Simulation summary

[HSE06 on r2SCAN geometries] In-Ga-O in the amorphous phase (In:Ga at. ratio 1:5), Ga atom (bonded to 5 O at 1.88 to 1.99 Å), defect-free, melt-quenched sample 8 (remark: such values missed their lab check; a learned potential made the glass): quadrupole coupling C_Q of ⁷¹Ga = 30.2 MHz